DFT results

[RPBE ΔSCF on r2SCAN+rVV10 geometries] uncovered (0001) face of ruthenium, O atom (bonded to 3 Ru of the surface) of adsorbed atomic O, adsorbate coverage of 0.99 per nm² (remark: not checked against measurements): core-level O 1s binding-energy shift (relative to O bonded to 2 H in gaseous H2O, after adding the adsorbate-free surface's work function) = -4.60 eV
[PBEsol ΔSCF on HSE06 geometries] SiO2 on Si(001) under 1.5% biaxial tension, O atom (bonded to 1 H at 1.04 Å and 2 Si at 1.73 Å; bonded to the added H; 4.2 Å into the amorphous SiO2 from the interface) at interstitial H (charge +1; 4.7 Å into the amorphous SiO2 from the interface) in a stack (remark: atoms' shifts narrowly missed their lab check; one small model of the interface): core-level O 1s binding-energy shift (relative to the mean line inside the amorphous SiO2 without the defect) = 2.72 eV, initial-state part of the O 1s shift (relative to the mean line inside the amorphous SiO2 without the defect) = 2.88 eV, final-state (screening) part of the O 1s shift (relative to the mean line inside the amorphous SiO2 without the defect) = -0.16 eV
[r2SCAN ΔSCF] α-quartz SiO₂, (Zr_Si–F_O) defect complex, charge +1, atom: O with 1 Si at 1.62 Å and 1 Zr at 1.90 Å, 1.9 Å from the defect (remark: such values missed their lab check): core-level O 1s binding-energy shift (relative to the perfect crystal) = -0.11 eV, initial-state part of the O 1s shift (relative to the perfect crystal) = 0.64 eV, final-state (screening) part of the O 1s shift (relative to the perfect crystal) = -0.75 eV
[HSE06 ΔSCF] Al₂O₃/In₀.₅Ga₀.₅As(001) with the substrate ending in a cation plane, O atom (bonded to 4 Al at 1.80 to 2.08 Å; 4.2 Å from the defect's centre; 4.2 Å into the amorphous Al2O3 from the interface) at an O vacancy (charge +2; 3.3 Å into the amorphous Al2O3 from the interface) in a stack (remark: atoms' shifts narrowly missed their lab check; one small model of the interface; the alloy is an ordered stand-in): core-level O 1s binding-energy shift (relative to the mean line inside the amorphous Al2O3 without the defect) = 1.55 eV
[LAK ΔSCF on r2SCAN geometries] amorphous In-Ga-Zn oxide (In:Ga:Zn = 4:1:1), O atom (neighbours Zn at 2.08 Å (which has 4 O), In at 2.09 Å (6 O), In at 2.11 Å (5 O), In at 2.21 Å (6 O)), defect-free, quenched sample 3 (remark: not checked against measurements; a learned potential made the glass): core-level O 1s binding-energy shift (relative to its element's mean in the defect-free film) = 0.12 eV
[PBEsol ΔSCF on r2SCAN+rVV10 geometries] hydroxylated (1̄11) surface of monoclinic HfO₂ with 2.3 terminal and 2.3 bridging OH groups per nm², O atom (bonded to N, and to Hf of the surface) of intact adsorbed N2O, adsorbate coverage of 0.76 per nm² (remark: not checked against measurements; less sure, as electrons probably drifted into a level that the hole pulls down): core-level O 1s binding-energy shift (relative to O bonded to N in gaseous N2O) = -1.17 eV
[HSE06 ΔSCF on r2SCAN geometries] amorphous InGaZnO4, O atom (of a hydroxyl; neighbours Zn at 2.02 Å (which has 5 O), Zn at 2.14 Å (4 O), In at 2.40 Å (6 O); H at 0.989 Å; 0.99 Å from the defect) at interstitial H (charge -1; as a hydroxyl; nearest metals Zn at 2.4 Å, Zn at 2.4 Å, Zn at 2.5 Å, In at 2.7 Å and Ga at 2.8 Å) (remark: a learned potential made the glass; metals trap two of the electrons, and in HSE06 such forms are almost never as stable as charge +1; includes a lasting rearrangement of the glass; without the cell's charged background, about 0.2 eV higher per unit of positive charge): core-level O 1s binding-energy shift (relative to its element's mean in the defect-free film) = 0.77 eV
[HSE06 ΔSCF] Al₂O₃ on InGaZn₄O₇ (both amorphous), O atom (bonded to 4 Zn at 1.94 to 2.03 Å; 1.8 Å into the amorphous InGaZn4O7 from the interface) in a stack (remark: atoms' shifts narrowly missed their lab check; one small model of the interface): core-level O 1s binding-energy shift (relative to the mean line inside the amorphous InGaZn4O7) = 1.03 eV
[HSE06 ΔSCF on r2SCAN geometries] am-In₂O₃, O atom (neighbours In at 2.04 Å (which has 5 O), In at 2.24 Å (5 O), In at 2.26 Å (6 O), In at 2.29 Å (7 O); 2.7 Å from the defect) at an O vacancy (charge 0; the missing O was bonded to 4 In; nearest metals In at 1.6 Å, In at 1.8 Å, In at 2.4 Å, In at 2.5 Å and In at 3.7 Å) (remark: not checked against measurements; a learned potential made the glass): core-level O 1s binding-energy shift (relative to its element's mean in the defect-free film) = 0.36 eV
[r2SCAN ΔSCF on HSE06 geometries] interface model of monoclinic HfO₂(001) on a-SiO₂, O atom (bonded to 2 Si at 1.62 to 1.64 Å with an angle of 135°; 5.5 Å from the defect's centre; 3.7 Å into the amorphous SiO2 from the interface) at an O vacancy (charge -1; spin moment 1 μB; 0.5 Å into the monoclinic HfO2 from the interface) in a stack (remark: atoms' shifts narrowly missed their lab check; one small model of the interface; the mean of any spin-split line): core-level O 1s binding-energy shift (relative to the same atom without the defect) = -0.56 eV
[HSE06 ΔSCF on r2SCAN+rVV10 geometries] hydroxylated α-Al₂O₃(0001) surface with 15.3 bridging OH groups per nm², O atom (in C3H8AlO2; bonded to H and Al) of the adsorbed product of the step O-AlMe(OiPr)* + H2O → O-Al(OH)(OiPr)* + CH4 (earlier: AlMe2(OiPr) monomer binds at O-H and loses Me as CH4), adsorbate coverage of 0.73 per nm² (remark: not checked against measurements; the product may have lower forms): core-level O 1s binding-energy shift (relative to O bonded to 2 H in gaseous H2O) = -4.65 eV
[PBEsol ΔSCF on r2SCAN geometries] wurtzite AlN (P6₃mc), (Va_Al–O_N) defect complex, charge -2, atom: O with 3 Al at 1.81 to 1.82 Å, part of the defect (remark: such values missed their lab check): core-level O 1s binding-energy shift (relative to O on N's site at charge +1) = -2.43 eV
[HSE06 ΔSCF] Al-incorporated HfO₂/SiO₂ on Si(001), O atom (bonded to 2 Si at 1.60 to 1.67 Å with an angle of 137°; 3.2 Å from the defect's centre; 1.0 Å into the amorphous SiO2 from the Si/SiO2 interface at the channel's lower face) at a Si dangling bond (backed by three Si) (charge -1; 0.4 Å into the Si from the Si/SiO2 interface at the channel's lower face) in a stack (remark: atoms' shifts narrowly missed their lab check; one small model of the interface): core-level O 1s binding-energy shift (relative to the same atom without the defect) = -0.54 eV
[PBEsol ΔSCF on r2SCAN+rVV10 geometries] amorphous Si₃N₄ slab terminated by NH₂ (4.3 nm⁻²) and NH (4.3 nm⁻²), O atom (in CH3O3S; bonded to S; one of 2 alike) of reacted MeSO3H (split into CH3O3S (on Si) and H (on N)), adsorbate coverage of 0.86 per nm² (remark: not checked against measurements; one small patch, and a learned potential made the glass; the surface is metastable, as it has a lower form; other products may be lower): core-level O 1s binding-energy shift (relative to O bonded to S in gaseous MeSO3H) = -1.88 eV
[HSE06 ΔSCF on r2SCAN geometries] amorphous oxide with a metal composition of In:Ga:Zn = 1:1:4, O atom (neighbours Zn at 1.91 Å (which has 3 O), Zn at 1.96 Å (4 O), Zn at 1.98 Å (4 O), Zn at 2.02 Å (4 O); 2.9 Å from the defect) at an O vacancy (charge +2; the missing O was bonded to 1 In, 1 Ga and 1 Zn; nearest metals In at 2.2 Å, Zn at 2.3 Å, Ga at 2.8 Å, Zn at 3.1 Å and Zn at 3.4 Å) (remark: not checked against measurements; a learned potential made the glass; without the cell's charged background, about 0.2 eV higher per unit of positive charge): core-level O 1s binding-energy shift (relative to its element's mean in the defect-free film) = 0.93 eV
[r2SCAN ΔSCF] amorphous oxide with a metal composition of In:Ga:Zn = 2:1:1, O atom (of a hydroxyl; neighbours Zn at 2.11 Å (which has 4 O), In at 2.22 Å (4 O), In at 2.26 Å (7 O); H at 0.967 Å; 0.97 Å from the defect) at interstitial H (charge -1; as a hydroxyl; nearest metals Ga at 2.4 Å, In at 2.5 Å, In at 2.6 Å, Zn at 2.7 Å and In at 3.0 Å) (remark: a learned potential made the glass; it may ionize in a larger cell; metals trap two of the electrons, and in HSE06 such forms are almost never as stable as charge +1; without the cell's charged background, about 0.2 eV higher per unit of positive charge): core-level O 1s binding-energy shift (relative to its element's mean in the defect-free film) = 0.66 eV
[HSE06 ΔSCF on r2SCAN geometries] amorphous InZnO_x (In/Zn = 1/1), hydroxyl's O at an O vacancy holding two H (charge +2) (remark: a learned potential made the glass; without the cell's charged background, about 0.2 eV higher per unit of positive charge; some sites aren't minima in HSE06): core-level O 1s binding-energy shift (relative to its element's mean in the defect-free film, mean over 4 sites) = 1.52 eV, core-level O 1s binding-energy shift (relative to its element's mean in the defect-free film, lowest of 4 sites) = 1.35 eV, core-level O 1s binding-energy shift (relative to its element's mean in the defect-free film, highest of 4 sites) = 1.92 eV
[r2SCAN ΔSCF on r2SCAN+rVV10 geometries] F/Si(100)-(2×1) (1 ML, one F per dimer atom), O atom (in C7H5CoO2; bonded to C, and to Si of the surface) of reacted CoCp(CO)2 (inserted into a surface Si-Si bond), adsorbate coverage of 0.85 per nm² (remark: not checked against measurements; other products may be lower): core-level O 1s binding-energy shift (relative to O bonded to C in gaseous CoCp(CO)2) = -0.93 eV, initial-state part of the O 1s shift (relative to O bonded to C in gaseous CoCp(CO)2) = 1.02 eV, final-state (screening) part of the O 1s shift (relative to O bonded to C in gaseous CoCp(CO)2) = -1.95 eV
[r2SCAN ΔSCF on HSE06 geometries] Al₂O₃ film on the Si(001) substrate, O atom (bonded to 3 Al at 1.75 to 2.10 Å; 6.9 Å into the amorphous Al2O3 from the interface) in a stack (remark: atoms' shifts narrowly missed their lab check; one small model of the interface): core-level O 1s binding-energy shift (relative to the mean line inside the amorphous Al2O3) = -0.61 eV
[LAK ΔSCF on r2SCAN geometries] amorphous oxide with a metal composition of In:Ga:Zn = 3:2:1, O atom (neighbours In at 2.13 Å (which has 5 O), Zn at 2.15 Å (4 O), In at 2.17 Å (5 O), In at 2.18 Å (5 O); 2.94 Å from the defect) at an O vacancy holding one H (charge -1; as H on metal; the missing O was bonded to 3 In and 1 Ga; nearest metals Ga at 2.0 Å, In at 2.3 Å, In at 2.3 Å, In at 2.8 Å and Zn at 3.5 Å) (remark: not checked against measurements; a learned potential made the glass; it may ionize in a larger cell; metals trap two of the electrons, and in HSE06 such forms are almost never as stable as charge +1; includes a lasting rearrangement of the glass; without the cell's charged background, about 0.2 eV higher per unit of positive charge): core-level O 1s binding-energy shift (relative to its element's mean in the defect-free film) = 0.15 eV
[PBEsol ΔSCF on r2SCAN geometries] HfZrO₄ (Pc), (Oᵢ–Si_Hf) defect complex, polar orthorhombic phase, Hf and Zr in alternate (001) planes, charge 0, atom: O with 1 O at 1.44 Å, 1 Hf at 2.15 Å and 1 Zr at 2.17 Å, bonded to the defect's own O (remark: such values missed their lab check): core-level O 1s binding-energy shift (relative to the same site in the perfect crystal) = 2.07 eV, core-level O 1s binding-energy shift (relative to the mean over O's sites in the perfect crystal) = 1.84 eV
[HSE06 ΔSCF on r2SCAN geometries] amorphous In-Ga oxide (In:Ga = 3:1), O atom (neighbours Ga at 1.81 Å (which has 4 O), In at 2.04 Å (5 O), In at 2.22 Å (6 O); 2.91 Å from the defect) at an O vacancy holding one H (charge -1; as H on metal; the missing O was bonded to 1 In and 2 Ga; nearest metals Ga at 1.8 Å, In at 2.0 Å, Ga at 2.7 Å, Ga at 3.0 Å and Ga at 3.5 Å) (remark: not checked against measurements; a learned potential made the glass; it may ionize in a larger cell; metals trap two of the electrons, and in HSE06 such forms are almost never as stable as charge +1; without the cell's charged background, about 0.2 eV higher per unit of positive charge): core-level O 1s binding-energy shift (relative to its element's mean in the defect-free film) = -0.32 eV
[r2SCAN ΔSCF] amorphous InZnO_x (In/Zn = 1/3), O atom (of a hydroxyl; neighbours Zn at 1.95 Å (which has 4 O), In at 2.21 Å (6 O), In at 2.21 Å (5 O); H at 1.060 Å; 1.06 Å from the defect) at interstitial H (charge -1; as a hydroxyl; nearest metals Zn at 2.2 Å, In at 2.4 Å, Zn at 2.5 Å, In at 2.6 Å and Zn at 2.6 Å) (remark: a learned potential made the glass; it may ionize in a larger cell; metals trap two of the electrons, and in HSE06 such forms are almost never as stable as charge +1; includes a lasting rearrangement of the glass; without the cell's charged background, about 0.2 eV higher per unit of positive charge): core-level O 1s binding-energy shift (relative to its element's mean in the defect-free film) = 0.55 eV
[r2SCAN ΔSCF] amorphous In-Ga-Zn oxide (In:Ga:Zn = 1:1:2), O atom (of those within 4 Å) whose 1s level changes most at an O vacancy holding two H (charge 0) (remark: not checked against measurements; a learned potential made the glass; some sites include a lasting rearrangement of the glass): core-level O 1s binding-energy shift (relative to its element's mean in the defect-free film, mean over 5 sites) = -0.10 eV, core-level O 1s binding-energy shift (relative to its element's mean in the defect-free film, lowest of 5 sites) = -0.81 eV, core-level O 1s binding-energy shift (relative to its element's mean in the defect-free film, highest of 5 sites) = 0.31 eV, scatter (1σ) of the core-level O 1s binding-energy shift (over 5 sites) = 0.49 eV